[PBEsol (partly with r2SCAN force constants) + T-matrix and Boltzmann transport] ZnInGaO4 [R3m], Mn on In's site, ordered model, charge +1, 3 unpaired electrons, no free-carrier scattering, 1e20 defects/cm³ (remark: the same calculation in r2SCAN missed its lab check on dopants that give free carriers; leaves out scattering by the defect's spin or reorientation; the change in the bonds probably reaches beyond the atoms calculated; the real, disordered material conducts heat much less well): mean phonon-defect scattering rate from the mass change alone (0.5 THz) = 0.0047 ns⁻¹, mean phonon-defect scattering rate from the mass change alone (1 THz) = 0.071 ns⁻¹, mean phonon-defect scattering rate from the mass change alone (1.5 THz) = 0.36 ns⁻¹, mean phonon-defect scattering rate from the mass change alone (2 THz) = 0.83 ns⁻¹, mean phonon-defect scattering rate from the mass change alone (3 THz) = 11 ns⁻¹, mean phonon-defect scattering rate from the mass change alone (4 THz) = 17 ns⁻¹
[HSE06] 4H-silicon carbide [P6_3mc, #186], (B_C + Mg_Si) complex, 4H crystal, complex on hexagonal (h) silicon and cubic (k) carbon sites, Q = 0, electron spin 1/2, roughly C1 geometry (remark: this charge is never the stable one): net spin on all the B atoms = 0.01 electrons, net spin on all the C atoms = 0.92 electrons, net spin on all the Mg atoms = 0.04 electrons, net spin on all the Si atoms = 0.03 electrons